Relaxed structures from a DFT study of an ordered alloy with N on 1 of 8 As sites in GaAs (F-43m); neutral Ga8As7N cell of symmetry F-43m, in tension along [111]

They can include metastable forms, forms that only their symmetry keeps from distorting, and reference structures, such as a clean host or a free molecule. Many lattices were held, and may come from another functional.

The crystal with its guest (Ga8As7N), relaxed in r2SCAN with its tensile strain held at 1% and its other strains free:
{"group": "R3m", "cell": {"a": 7.808, "c": 19.354}, "sites": [["As", "3a", 0, 0, 0.3753], ["As", "9b", 0.0013, 0.5007, 0.8751], ["As", "9b", 0.1676, 0.3352, 0.7089], ["Ga", "3a", 0, 0, 0.5005], ["Ga", "3a", 0, 0, 0.9852], ["Ga", "9b", 0.0381, 0.5191, 0.5046], ["Ga", "9b", 0.168, 0.336, 0.3328], ["N", "3a", 0, 0, 0.8747]]}

The crystal with its guest (Ga8As7N), relaxed in r2SCAN with its tensile strain held at 2.5% and its other strains free:
{"group": "R3m", "cell": {"a": 7.787, "c": 19.642}, "sites": [["As", "3a", 0, 0, 0.3754], ["As", "9b", 0.0008, 0.5004, 0.8757], ["As", "9b", 0.1678, 0.3357, 0.7092], ["Ga", "3a", 0, 0, 0.4998], ["Ga", "3a", 0, 0, 0.9849], ["Ga", "9b", 0.0379, 0.5189, 0.5045], ["Ga", "9b", 0.1683, 0.3365, 0.3325], ["N", "3a", 0, 0, 0.8745]]}

The crystal with its guest (Ga8As7N), relaxed in r2SCAN with its tensile strain held at 5% and its other strains free:
{"group": "R3m", "cell": {"a": 7.76, "c": 20.121}, "sites": [["As", "3a", 0, 0, 0.6245], ["As", "9b", 0.0028, 0.5014, 0.6238], ["As", "9b", 0.1667, 0.3334, 0.457], ["Ga", "3a", 0, 0, 0.015], ["Ga", "3a", 0, 0, 0.5013], ["Ga", "9b", 0.0039, 0.5019, 0.0014], ["Ga", "9b", 0.1856, 0.3713, 0.8288], ["N", "3a", 0, 0, 0.1262]]}

The crystal with its guest (Ga8As7N), relaxed in r2SCAN with its tensile strain held at 7.5% and its other strains free:
{"group": "R3m", "cell": {"a": 7.765, "c": 20.6}, "sites": [["As", "3a", 0, 0, 0.3764], ["As", "9b", 0.0034, 0.5017, 0.874], ["As", "9b", 0.0134, 0.5067, 0.3773], ["Ga", "3a", 0, 0, 0.0222], ["Ga", "3a", 0, 0, 0.5001], ["Ga", "9b", 0.0042, 0.5021, 0.9949], ["Ga", "9b", 0.0488, 0.5244, 0.5019], ["N", "3a", 0, 0, 0.8571]]}

The crystal with its guest (Ga8As7N), relaxed in r2SCAN with its tensile strain held at 3.75% and its other strains free:
{"group": "R3m", "cell": {"a": 7.773, "c": 19.881}, "sites": [["As", "3a", 0, 0, 0.3755], ["As", "9b", 0.0005, 0.5002, 0.876], ["As", "9b", 0.1679, 0.3359, 0.7094], ["Ga", "3a", 0, 0, 0.4992], ["Ga", "3a", 0, 0, 0.985], ["Ga", "9b", 0.0379, 0.519, 0.5045], ["Ga", "9b", 0.1684, 0.3368, 0.3322], ["N", "3a", 0, 0, 0.8741]]}

The crystal with its guest (Ga8As7N), relaxed in r2SCAN with its tensile strain held at 4.37% and its other strains free:
{"group": "R3m", "cell": {"a": 7.766, "c": 20.0}, "sites": [["As", "3a", 0, 0, 0.3755], ["As", "9b", 0.0003, 0.5001, 0.8761], ["As", "9b", 0.1679, 0.3359, 0.7095], ["Ga", "3a", 0, 0, 0.4989], ["Ga", "3a", 0, 0, 0.9852], ["Ga", "9b", 0.0381, 0.519, 0.5045], ["Ga", "9b", 0.1685, 0.337, 0.332], ["N", "3a", 0, 0, 0.8739]]}

The crystal with its guest (Ga8As7N), relaxed in r2SCAN with its tensile strain held at 6.88% and its other strains free:
{"group": "R3m", "cell": {"a": 7.768, "c": 20.481}, "sites": [["As", "3a", 0, 0, 0.3763], ["As", "9b", 0.0033, 0.5016, 0.874], ["As", "9b", 0.0128, 0.5064, 0.3772], ["Ga", "3a", 0, 0, 0.0206], ["Ga", "3a", 0, 0, 0.5], ["Ga", "9b", 0.0038, 0.5019, 0.995], ["Ga", "9b", 0.0487, 0.5243, 0.5022], ["N", "3a", 0, 0, 0.858]]}

The crystal with its guest (Ga8As7N), relaxed in r2SCAN with its tensile strain held at 6.57% and its other strains free:
{"group": "R3m", "cell": {"a": 7.768, "c": 20.422}, "sites": [["As", "3a", 0, 0, 0.3764], ["As", "9b", 0.0035, 0.5018, 0.8739], ["As", "9b", 0.0125, 0.5062, 0.377], ["Ga", "3a", 0, 0, 0.0198], ["Ga", "3a", 0, 0, 0.5002], ["Ga", "9b", 0.004, 0.502, 0.9951], ["Ga", "9b", 0.0486, 0.5243, 0.5022], ["N", "3a", 0, 0, 0.8588]]}

The crystal with its guest (Ga8As7N), relaxed in r2SCAN with its tensile strain held at 6.25% and its other strains free:
{"group": "R3m", "cell": {"a": 7.748, "c": 20.361}, "sites": [["As", "3a", 0, 0, 0.3757], ["As", "9b", 0.0003, 0.5002, 0.8762], ["As", "9b", 0.1669, 0.3338, 0.7098], ["Ga", "3a", 0, 0, 0.4985], ["Ga", "3a", 0, 0, 0.9896], ["Ga", "9b", 0.0402, 0.5201, 0.5045], ["Ga", "9b", 0.1682, 0.3364, 0.3311], ["N", "3a", 0, 0, 0.8715]]}

The crystal with its guest (Ga8As7N), relaxed in r2SCAN with its tensile strain held at 9.07% and its other strains free:
{"group": "R3m", "cell": {"a": 7.754, "c": 20.901}, "sites": [["As", "3a", 0, 0, 0.6236], ["As", "9b", 0.1685, 0.3369, 0.4591], ["As", "9b", 0.1739, 0.3478, 0.9559], ["Ga", "3a", 0, 0, 0.5001], ["Ga", "3a", 0, 0, 0.975], ["Ga", "9b", 0.1689, 0.3378, 0.3387], ["Ga", "9b", 0.1913, 0.3825, 0.8319], ["N", "3a", 0, 0, 0.1445]]}

The crystal with its guest (Ga8As7N), relaxed in r2SCAN with its tensile strain held at 11.57% and its other strains free:
{"group": "R3m", "cell": {"a": 7.74, "c": 21.38}, "sites": [["As", "3a", 0, 0, 0.3766], ["As", "9b", 0.0037, 0.5019, 0.8746], ["As", "9b", 0.0153, 0.5077, 0.3777], ["Ga", "3a", 0, 0, 0.0272], ["Ga", "3a", 0, 0, 0.5005], ["Ga", "9b", 0.0051, 0.5025, 0.9946], ["Ga", "9b", 0.0487, 0.5243, 0.5008], ["N", "3a", 0, 0, 0.8528]]}

The crystal with its guest (Ga8As7N), relaxed in r2SCAN with its tensile strain held at 14.07% and its other strains free:
{"group": "R3m", "cell": {"a": 7.728, "c": 21.859}, "sites": [["As", "3a", 0, 0, 0.3762], ["As", "9b", 0.0035, 0.5018, 0.8749], ["As", "9b", 0.016, 0.508, 0.3776], ["Ga", "3a", 0, 0, 0.0281], ["Ga", "3a", 0, 0, 0.501], ["Ga", "9b", 0.0051, 0.5026, 0.9946], ["Ga", "9b", 0.0483, 0.5241, 0.5007], ["N", "3a", 0, 0, 0.8513]]}

The crystal with its guest (Ga8As7N), relaxed in r2SCAN with its tensile strain held at 16.57% and its other strains free:
{"group": "R3m", "cell": {"a": 7.717, "c": 22.338}, "sites": [["As", "3a", 0, 0, 0.3759], ["As", "9b", 0.0043, 0.5021, 0.8749], ["As", "9b", 0.0168, 0.5084, 0.3776], ["Ga", "3a", 0, 0, 0.0296], ["Ga", "3a", 0, 0, 0.5026], ["Ga", "9b", 0.0057, 0.5029, 0.995], ["Ga", "9b", 0.0477, 0.5238, 0.5002], ["N", "3a", 0, 0, 0.8488]]}

The crystal with its guest (Ga8As7N), relaxed in r2SCAN with its tensile strain held at 21.57% and its other strains free:
{"group": "R3m", "cell": {"a": 7.716, "c": 23.296}, "sites": [["As", "3a", 0, 0, 0.627], ["As", "9b", 0.1723, 0.3447, 0.4585], ["As", "9b", 0.1754, 0.3507, 0.9573], ["Ga", "3a", 0, 0, 0.4824], ["Ga", "3a", 0, 0, 0.9707], ["Ga", "9b", 0.1711, 0.3423, 0.3377], ["Ga", "9b", 0.1905, 0.381, 0.8348], ["N", "3a", 0, 0, 0.1552]]}

The crystal with its guest (Ga8As7N), relaxed in r2SCAN with its tensile strain held at 20.32% and its other strains free:
{"group": "R3m", "cell": {"a": 7.715, "c": 23.057}, "sites": [["As", "3a", 0, 0, 0.6257], ["As", "9b", 0.1711, 0.3423, 0.4585], ["As", "9b", 0.1754, 0.3507, 0.9567], ["Ga", "3a", 0, 0, 0.4878], ["Ga", "3a", 0, 0, 0.9702], ["Ga", "9b", 0.1708, 0.3415, 0.3378], ["Ga", "9b", 0.1905, 0.3809, 0.8344], ["N", "3a", 0, 0, 0.1542]]}

The crystal with its guest (Ga8As7N), relaxed in r2SCAN with its tensile strain held at 19.07% and its other strains free:
{"group": "R3m", "cell": {"a": 7.713, "c": 22.817}, "sites": [["As", "3a", 0, 0, 0.6249], ["As", "9b", 0.1698, 0.3396, 0.4585], ["As", "9b", 0.1753, 0.3506, 0.9561], ["Ga", "3a", 0, 0, 0.4932], ["Ga", "3a", 0, 0, 0.9698], ["Ga", "9b", 0.1702, 0.3403, 0.338], ["Ga", "9b", 0.1904, 0.3808, 0.8338], ["N", "3a", 0, 0, 0.153]]}

The crystal with its guest (Ga8As7N), relaxed in r2SCAN with the lattice free:
{"group": "F-43m", "cell": {"a": 11.063}, "sites": [["As", "4b", 0, 0, 0.5], ["As", "24g", 0.0011, 0.25, 0.25], ["Ga", "16e", 0.1106, 0.1106, 0.1106], ["Ga", "16e", 0.1259, 0.1259, 0.6259], ["N", "4a", 0, 0, 0]]}

The crystal with its guest (Ga8As7N), relaxed in PBEsol with the lattice free:
{"group": "F-43m", "cell": {"a": 11.045}, "sites": [["As", "4a", 0, 0, 0], ["As", "24g", 0.0018, 0.25, 0.25], ["Ga", "16e", 0.1101, 0.1101, 0.3899], ["Ga", "16e", 0.1261, 0.1261, 0.8739], ["N", "4b", 0, 0, 0.5]]}

The crystal with its guest (Ga8As7N), relaxed in PBEsol with its tensile strain held at 1% and its other strains free:
{"group": "R3m", "cell": {"a": 7.793, "c": 19.321}, "sites": [["As", "3a", 0, 0, 0.6247], ["As", "9b", 0.0028, 0.5014, 0.6241], ["As", "9b", 0.1677, 0.3355, 0.4584], ["Ga", "3a", 0, 0, 0.0153], ["Ga", "3a", 0, 0, 0.4995], ["Ga", "9b", 0.0032, 0.5016, 0.0006], ["Ga", "9b", 0.1864, 0.3727, 0.8286], ["N", "3a", 0, 0, 0.1253]]}

The crystal with its guest (Ga8As7N), relaxed in PBEsol with its tensile strain held at 2.5% and its other strains free:
{"group": "R3m", "cell": {"a": 7.77, "c": 19.608}, "sites": [["As", "3a", 0, 0, 0.6247], ["As", "9b", 0.0035, 0.5018, 0.6238], ["As", "9b", 0.1673, 0.3346, 0.4578], ["Ga", "3a", 0, 0, 0.0159], ["Ga", "3a", 0, 0, 0.5004], ["Ga", "9b", 0.0039, 0.502, 0.0009], ["Ga", "9b", 0.1861, 0.3723, 0.8287], ["N", "3a", 0, 0, 0.1255]]}

The crystal with its guest (Ga8As7N), relaxed in PBEsol with its tensile strain held at 5% and its other strains free:
{"group": "R3m", "cell": {"a": 7.738, "c": 20.086}, "sites": [["As", "3a", 0, 0, 0.3755], ["As", "9b", 0.0002, 0.5001, 0.8765], ["As", "9b", 0.1689, 0.3379, 0.7099], ["Ga", "3a", 0, 0, 0.4983], ["Ga", "3a", 0, 0, 0.9833], ["Ga", "9b", 0.0386, 0.5193, 0.5046], ["Ga", "9b", 0.1691, 0.3383, 0.332], ["N", "3a", 0, 0, 0.874]]}

The crystal with its guest (Ga8As7N), relaxed in PBEsol with its tensile strain held at 7.5% and its other strains free:
{"group": "R3m", "cell": {"a": 7.711, "c": 20.565}, "sites": [["As", "3a", 0, 0, 0.6243], ["As", "9b", 0.0037, 0.5019, 0.6231], ["As", "9b", 0.1667, 0.3335, 0.4566], ["Ga", "3a", 0, 0, 0.0145], ["Ga", "3a", 0, 0, 0.5022], ["Ga", "9b", 0.0049, 0.5025, 0.0022], ["Ga", "9b", 0.1868, 0.3736, 0.8285], ["N", "3a", 0, 0, 0.1276]]}

The crystal with its guest (Ga8As7N), relaxed in PBEsol with its tensile strain held at 10% and its other strains free:
{"group": "R3m", "cell": {"a": 7.731, "c": 21.043}, "sites": [["As", "3a", 0, 0, 0.3768], ["As", "9b", 0.0042, 0.5021, 0.8742], ["As", "9b", 0.0158, 0.5079, 0.3779], ["Ga", "3a", 0, 0, 0.0251], ["Ga", "3a", 0, 0, 0.4999], ["Ga", "9b", 0.0047, 0.5024, 0.9942], ["Ga", "9b", 0.0492, 0.5246, 0.5013], ["N", "3a", 0, 0, 0.8553]]}

The crystal with its guest (Ga8As7N), relaxed in PBEsol with its tensile strain held at 6.25% and its other strains free:
{"group": "R3m", "cell": {"a": 7.725, "c": 20.326}, "sites": [["As", "3a", 0, 0, 0.6244], ["As", "9b", 0.0041, 0.502, 0.6232], ["As", "9b", 0.1668, 0.3335, 0.4567], ["Ga", "3a", 0, 0, 0.0156], ["Ga", "3a", 0, 0, 0.502], ["Ga", "9b", 0.0048, 0.5024, 0.0018], ["Ga", "9b", 0.1863, 0.3727, 0.8287], ["N", "3a", 0, 0, 0.1268]]}

The crystal with its guest (Ga8As7N), relaxed in PBEsol with its tensile strain held at 8.75% and its other strains free:
{"group": "R3m", "cell": {"a": 7.738, "c": 20.804}, "sites": [["As", "3a", 0, 0, 0.3768], ["As", "9b", 0.0042, 0.5021, 0.8741], ["As", "9b", 0.0145, 0.5073, 0.3777], ["Ga", "3a", 0, 0, 0.0223], ["Ga", "3a", 0, 0, 0.4999], ["Ga", "9b", 0.0042, 0.5021, 0.9945], ["Ga", "9b", 0.049, 0.5245, 0.5017], ["N", "3a", 0, 0, 0.857]]}

The crystal with its guest (Ga8As7N), relaxed in PBEsol with its tensile strain held at 8.12% and its other strains free:
{"group": "R3m", "cell": {"a": 7.743, "c": 20.683}, "sites": [["As", "3a", 0, 0, 0.6234], ["As", "9b", 0.1687, 0.3375, 0.4593], ["As", "9b", 0.1737, 0.3474, 0.9557], ["Ga", "3a", 0, 0, 0.5002], ["Ga", "3a", 0, 0, 0.9791], ["Ga", "9b", 0.1686, 0.3372, 0.3387], ["Ga", "9b", 0.1912, 0.3824, 0.8314], ["N", "3a", 0, 0, 0.1423]]}

The crystal with its guest (Ga8As7N), relaxed in PBEsol with its tensile strain held at 7.81% and its other strains free:
{"group": "R3m", "cell": {"a": 7.712, "c": 20.624}, "sites": [["As", "3a", 0, 0, 0.3757], ["As", "9b", 0.0004, 0.5002, 0.8766], ["As", "9b", 0.1677, 0.3353, 0.7104], ["Ga", "3a", 0, 0, 0.4977], ["Ga", "3a", 0, 0, 0.9882], ["Ga", "9b", 0.0411, 0.5206, 0.5046], ["Ga", "9b", 0.1688, 0.3377, 0.3308], ["N", "3a", 0, 0, 0.8712]]}

The crystal with its guest (Ga8As7N), relaxed in PBEsol with its tensile strain held at 10.62% and its other strains free:
{"group": "R3m", "cell": {"a": 7.728, "c": 21.162}, "sites": [["As", "3a", 0, 0, 0.3766], ["As", "9b", 0.0041, 0.502, 0.8743], ["As", "9b", 0.0162, 0.5081, 0.378], ["Ga", "3a", 0, 0, 0.026], ["Ga", "3a", 0, 0, 0.4995], ["Ga", "9b", 0.0045, 0.5023, 0.9942], ["Ga", "9b", 0.0492, 0.5246, 0.5012], ["N", "3a", 0, 0, 0.8549]]}

The crystal with its guest (Ga8As7N), relaxed in PBEsol with its tensile strain held at 13.12% and its other strains free:
{"group": "R3m", "cell": {"a": 7.715, "c": 21.64}, "sites": [["As", "3a", 0, 0, 0.6235], ["As", "9b", 0.1687, 0.3374, 0.4588], ["As", "9b", 0.1753, 0.3506, 0.9552], ["Ga", "3a", 0, 0, 0.5], ["Ga", "3a", 0, 0, 0.9719], ["Ga", "9b", 0.1691, 0.3383, 0.3393], ["Ga", "9b", 0.1911, 0.3822, 0.8326], ["N", "3a", 0, 0, 0.1472]]}

The crystal with its guest (Ga8As7N), relaxed in PBEsol with its tensile strain held at 15.62% and its other strains free:
{"group": "R3m", "cell": {"a": 7.702, "c": 22.118}, "sites": [["As", "3a", 0, 0, 0.3765], ["As", "9b", 0.0047, 0.5024, 0.8748], ["As", "9b", 0.0181, 0.5091, 0.3781], ["Ga", "3a", 0, 0, 0.0294], ["Ga", "3a", 0, 0, 0.5012], ["Ga", "9b", 0.0057, 0.5029, 0.9942], ["Ga", "9b", 0.0484, 0.5242, 0.5002], ["N", "3a", 0, 0, 0.8507]]}

The crystal with its guest (Ga8As7N), relaxed in PBEsol with its tensile strain held at 18.12% and its other strains free:
{"group": "R3m", "cell": {"a": 7.69, "c": 22.596}, "sites": [["As", "3a", 0, 0, 0.3762], ["As", "9b", 0.0056, 0.5028, 0.8749], ["As", "9b", 0.0189, 0.5094, 0.3781], ["Ga", "3a", 0, 0, 0.0311], ["Ga", "3a", 0, 0, 0.5031], ["Ga", "9b", 0.0065, 0.5032, 0.9946], ["Ga", "9b", 0.0475, 0.5237, 0.4996], ["N", "3a", 0, 0, 0.848]]}

The crystal with its guest (Ga8As7N), relaxed in PBEsol with its tensile strain held at 20.62% and its other strains free:
{"group": "R3m", "cell": {"a": 7.689, "c": 23.074}, "sites": [["As", "3a", 0, 0, 0.6244], ["As", "9b", 0.1713, 0.3427, 0.4584], ["As", "9b", 0.1763, 0.3525, 0.956], ["Ga", "3a", 0, 0, 0.4903], ["Ga", "3a", 0, 0, 0.9694], ["Ga", "9b", 0.171, 0.342, 0.3382], ["Ga", "9b", 0.1903, 0.3807, 0.8347], ["N", "3a", 0, 0, 0.1541]]}

The crystal with its guest (Ga8As7N), relaxed in PBEsol with its tensile strain held at 23.12% and its other strains free:
{"group": "R3m", "cell": {"a": 7.687, "c": 23.553}, "sites": [["As", "3a", 0, 0, 0.6276], ["As", "9b", 0.1742, 0.3485, 0.458], ["As", "9b", 0.1767, 0.3535, 0.9571], ["Ga", "3a", 0, 0, 0.4784], ["Ga", "3a", 0, 0, 0.9699], ["Ga", "9b", 0.1714, 0.3429, 0.3389], ["Ga", "9b", 0.1906, 0.3811, 0.8355], ["N", "3a", 0, 0, 0.1556]]}

The crystal with its guest (Ga8As7N), relaxed in PBEsol with its tensile strain held at 21.87% and its other strains free:
{"group": "R3m", "cell": {"a": 7.69, "c": 23.314}, "sites": [["As", "3a", 0, 0, 0.374], ["As", "9b", 0.0133, 0.5067, 0.8752], ["As", "9b", 0.0197, 0.5099, 0.3766], ["Ga", "3a", 0, 0, 0.0301], ["Ga", "3a", 0, 0, 0.5175], ["Ga", "9b", 0.0099, 0.5049, 0.9946], ["Ga", "9b", 0.0478, 0.5239, 0.498], ["N", "3a", 0, 0, 0.8454]]}

The crystal with its guest (Ga8As7N), relaxed in PBEsol with its tensile strain held at 21.24% and its other strains free:
{"group": "R3m", "cell": {"a": 7.69, "c": 23.193}, "sites": [["As", "3a", 0, 0, 0.3749], ["As", "9b", 0.0113, 0.5056, 0.8751], ["As", "9b", 0.0196, 0.5098, 0.3769], ["Ga", "3a", 0, 0, 0.0304], ["Ga", "3a", 0, 0, 0.5133], ["Ga", "9b", 0.0093, 0.5047, 0.9949], ["Ga", "9b", 0.0476, 0.5238, 0.4983], ["N", "3a", 0, 0, 0.8458]]}

The crystal with its guest (Ga8As7N), relaxed in PBEsol with its tensile strain held at 19.52% and its other strains free:
{"group": "R3m", "cell": {"a": 7.687, "c": 22.864}, "sites": [["As", "3a", 0, 0, 0.6241], ["As", "9b", 0.1702, 0.3404, 0.4584], ["As", "9b", 0.1764, 0.3527, 0.9556], ["Ga", "3a", 0, 0, 0.494], ["Ga", "3a", 0, 0, 0.9691], ["Ga", "9b", 0.1704, 0.3409, 0.3386], ["Ga", "9b", 0.1904, 0.3808, 0.8341], ["N", "3a", 0, 0, 0.1528]]}

The crystal with its guest (Ga8As7N), relaxed in RPBE with the lattice free:
{"group": "F-43m", "cell": {"a": 11.326}, "sites": [["As", "4c", 0.25, 0.25, 0.25], ["As", "24f", 0, 0, 0.2508], ["Ga", "16e", 0.124, 0.124, 0.124], ["Ga", "16e", 0.1394, 0.1394, 0.6394], ["N", "4d", 0.25, 0.25, 0.75]]}

The crystal with its guest (Ga8As7N), relaxed in RPBE with its tensile strain held at 1% and its other strains free:
{"group": "R3m", "cell": {"a": 7.993, "c": 19.813}, "sites": [["As", "3a", 0, 0, 0.3752], ["As", "9b", 0.0008, 0.5004, 0.8752], ["As", "9b", 0.1673, 0.3347, 0.7088], ["Ga", "3a", 0, 0, 0.5005], ["Ga", "3a", 0, 0, 0.9853], ["Ga", "9b", 0.0382, 0.5191, 0.5047], ["Ga", "9b", 0.1681, 0.3362, 0.3328], ["N", "3a", 0, 0, 0.8748]]}

The crystal with its guest (Ga8As7N), relaxed in RPBE with its tensile strain held at 2.5% and its other strains free:
{"group": "R3m", "cell": {"a": 7.974, "c": 20.107}, "sites": [["As", "3a", 0, 0, 0.3753], ["As", "9b", 0.0002, 0.5001, 0.8757], ["As", "9b", 0.1675, 0.3351, 0.7091], ["Ga", "3a", 0, 0, 0.4997], ["Ga", "3a", 0, 0, 0.9851], ["Ga", "9b", 0.0381, 0.519, 0.5046], ["Ga", "9b", 0.1684, 0.3367, 0.3324], ["N", "3a", 0, 0, 0.8744]]}

The crystal with its guest (Ga8As7N), relaxed in RPBE with its tensile strain held at 7.5% and its other strains free:
{"group": "R3m", "cell": {"a": 7.948, "c": 21.088}, "sites": [["As", "3a", 0, 0, 0.3767], ["As", "9b", 0.0038, 0.5019, 0.8738], ["As", "9b", 0.0143, 0.5072, 0.3771], ["Ga", "3a", 0, 0, 0.0243], ["Ga", "3a", 0, 0, 0.5011], ["Ga", "9b", 0.0051, 0.5026, 0.9948], ["Ga", "9b", 0.0507, 0.5253, 0.5013], ["N", "3a", 0, 0, 0.8569]]}

The crystal with its guest (Ga8As7N), relaxed in RPBE with its tensile strain held at 3.75% and its other strains free:
{"group": "R3m", "cell": {"a": 7.959, "c": 20.352}, "sites": [["As", "3a", 0, 0, 0.6246], ["As", "9b", 0.0015, 0.5007, 0.6241], ["As", "9b", 0.1667, 0.3334, 0.4574], ["Ga", "3a", 0, 0, 0.014], ["Ga", "3a", 0, 0, 0.5007], ["Ga", "9b", 0.0035, 0.5017, 0.0013], ["Ga", "9b", 0.186, 0.3721, 0.8287], ["N", "3a", 0, 0, 0.1263]]}

The crystal with its guest (Ga8As7N), relaxed in RPBE with its tensile strain held at 4.37% and its other strains free:
{"group": "R3m", "cell": {"a": 7.952, "c": 20.474}, "sites": [["As", "3a", 0, 0, 0.3755], ["As", "9b", 0.0001, 0.5001, 0.876], ["As", "9b", 0.1671, 0.3342, 0.7094], ["Ga", "3a", 0, 0, 0.4992], ["Ga", "3a", 0, 0, 0.9874], ["Ga", "9b", 0.0395, 0.5198, 0.5046], ["Ga", "9b", 0.1683, 0.3366, 0.3318], ["N", "3a", 0, 0, 0.873]]}

The crystal with its guest (Ga8As7N), relaxed in RPBE with its tensile strain held at 6.25% and its other strains free:
{"group": "R3m", "cell": {"a": 7.957, "c": 20.842}, "sites": [["As", "3a", 0, 0, 0.6235], ["As", "9b", 0.1685, 0.337, 0.4597], ["As", "9b", 0.1734, 0.3468, 0.9564], ["Ga", "3a", 0, 0, 0.4991], ["Ga", "3a", 0, 0, 0.9784], ["Ga", "9b", 0.169, 0.338, 0.3383], ["Ga", "9b", 0.1919, 0.3838, 0.8315], ["N", "3a", 0, 0, 0.1413]]}

The crystal with its guest (Ga8As7N), relaxed in RPBE with its tensile strain held at 5.63% and its other strains free:
{"group": "R3m", "cell": {"a": 7.961, "c": 20.721}, "sites": [["As", "3a", 0, 0, 0.6235], ["As", "9b", 0.1685, 0.337, 0.4597], ["As", "9b", 0.1732, 0.3463, 0.9566], ["Ga", "3a", 0, 0, 0.499], ["Ga", "3a", 0, 0, 0.9799], ["Ga", "9b", 0.1689, 0.3378, 0.3382], ["Ga", "9b", 0.1918, 0.3836, 0.8313], ["N", "3a", 0, 0, 0.1403]]}

The crystal with its guest (Ga8As7N), relaxed in RPBE with its tensile strain held at 5.32% and its other strains free:
{"group": "R3m", "cell": {"a": 7.964, "c": 20.66}, "sites": [["As", "3a", 0, 0, 0.6236], ["As", "9b", 0.1685, 0.337, 0.4597], ["As", "9b", 0.173, 0.3459, 0.9566], ["Ga", "3a", 0, 0, 0.499], ["Ga", "3a", 0, 0, 0.9811], ["Ga", "9b", 0.1688, 0.3376, 0.3381], ["Ga", "9b", 0.1917, 0.3834, 0.8311], ["N", "3a", 0, 0, 0.1397]]}

The crystal with its guest (Ga8As7N), relaxed in RPBE with its tensile strain held at 5% and its other strains free:
{"group": "R3m", "cell": {"a": 7.947, "c": 20.597}, "sites": [["As", "3a", 0, 0, 0.3755], ["As", "9b", 0.0001, 0.5, 0.8759], ["As", "9b", 0.1667, 0.3334, 0.7095], ["Ga", "3a", 0, 0, 0.499], ["Ga", "3a", 0, 0, 0.9891], ["Ga", "9b", 0.0404, 0.5202, 0.5046], ["Ga", "9b", 0.1683, 0.3366, 0.3314], ["N", "3a", 0, 0, 0.8721]]}

The crystal with its guest (Ga8As7N), relaxed in RPBE with its tensile strain held at 7.82% and its other strains free:
{"group": "R3m", "cell": {"a": 7.945, "c": 21.15}, "sites": [["As", "3a", 0, 0, 0.3767], ["As", "9b", 0.0038, 0.5019, 0.8739], ["As", "9b", 0.0144, 0.5072, 0.3771], ["Ga", "3a", 0, 0, 0.0244], ["Ga", "3a", 0, 0, 0.5011], ["Ga", "9b", 0.0052, 0.5026, 0.9947], ["Ga", "9b", 0.0507, 0.5253, 0.5013], ["N", "3a", 0, 0, 0.8567]]}

The crystal with its guest (Ga8As7N), relaxed in RPBE with its tensile strain held at 10.32% and its other strains free:
{"group": "R3m", "cell": {"a": 7.929, "c": 21.641}, "sites": [["As", "3a", 0, 0, 0.3766], ["As", "9b", 0.0039, 0.502, 0.8743], ["As", "9b", 0.0155, 0.5078, 0.3774], ["Ga", "3a", 0, 0, 0.0273], ["Ga", "3a", 0, 0, 0.5014], ["Ga", "9b", 0.0056, 0.5028, 0.9945], ["Ga", "9b", 0.0507, 0.5253, 0.5007], ["N", "3a", 0, 0, 0.8541]]}

The crystal with its guest (Ga8As7N), relaxed in RPBE with its tensile strain held at 12.82% and its other strains free:
{"group": "R3m", "cell": {"a": 7.918, "c": 22.131}, "sites": [["As", "3a", 0, 0, 0.3765], ["As", "9b", 0.0045, 0.5022, 0.8746], ["As", "9b", 0.0163, 0.5082, 0.3773], ["Ga", "3a", 0, 0, 0.0284], ["Ga", "3a", 0, 0, 0.5027], ["Ga", "9b", 0.0062, 0.5031, 0.9946], ["Ga", "9b", 0.0503, 0.5252, 0.5002], ["N", "3a", 0, 0, 0.8521]]}

The crystal with its guest (Ga8As7N), relaxed in RPBE with its tensile strain held at 15.32% and its other strains free:
{"group": "R3m", "cell": {"a": 7.91, "c": 22.622}, "sites": [["As", "3a", 0, 0, 0.6238], ["As", "9b", 0.1692, 0.3383, 0.4586], ["As", "9b", 0.1751, 0.3502, 0.956], ["Ga", "3a", 0, 0, 0.4956], ["Ga", "3a", 0, 0, 0.97], ["Ga", "9b", 0.1701, 0.3402, 0.3384], ["Ga", "9b", 0.1915, 0.383, 0.8337], ["N", "3a", 0, 0, 0.1504]]}

The crystal with its guest (Ga8As7N), relaxed in RPBE with its tensile strain held at 20.32% and its other strains free:
{"group": "R3m", "cell": {"a": 7.904, "c": 23.602}, "sites": [["As", "3a", 0, 0, 0.6272], ["As", "9b", 0.1727, 0.3454, 0.4583], ["As", "9b", 0.1756, 0.3512, 0.9577], ["Ga", "3a", 0, 0, 0.4798], ["Ga", "3a", 0, 0, 0.9708], ["Ga", "9b", 0.1718, 0.3436, 0.3382], ["Ga", "9b", 0.1915, 0.383, 0.8354], ["N", "3a", 0, 0, 0.1538]]}

The crystal with its guest (Ga8As7N), relaxed in RPBE with its tensile strain held at 19.07% and its other strains free:
{"group": "R3m", "cell": {"a": 7.904, "c": 23.357}, "sites": [["As", "3a", 0, 0, 0.3742], ["As", "9b", 0.0105, 0.5052, 0.8749], ["As", "9b", 0.0177, 0.5088, 0.3761], ["Ga", "3a", 0, 0, 0.0294], ["Ga", "3a", 0, 0, 0.5158], ["Ga", "9b", 0.01, 0.505, 0.9952], ["Ga", "9b", 0.0497, 0.5249, 0.4983], ["N", "3a", 0, 0, 0.8471]]}

The crystal with its guest (Ga8As7N), relaxed in RPBE with its tensile strain held at 17.82% and its other strains free:
{"group": "R3m", "cell": {"a": 7.905, "c": 23.112}, "sites": [["As", "3a", 0, 0, 0.3752], ["As", "9b", 0.0085, 0.5042, 0.8748], ["As", "9b", 0.0175, 0.5087, 0.3766], ["Ga", "3a", 0, 0, 0.0298], ["Ga", "3a", 0, 0, 0.5113], ["Ga", "9b", 0.009, 0.5045, 0.9952], ["Ga", "9b", 0.0496, 0.5248, 0.4987], ["N", "3a", 0, 0, 0.8477]]}
